Calculated properties

Formula  Symmetry  Case  Method  Result
ThSi2  Fm-3m  -  PET-OMat-S (machine-learned potential)  energy difference ΔE with respect to the I41/amd phase 862.6 meV atom⁻¹
V2HfN3  P-3m1  cell parameters taken from HfZr2N3  PBEsol  net magnetic moment μ 0.2 μB/atom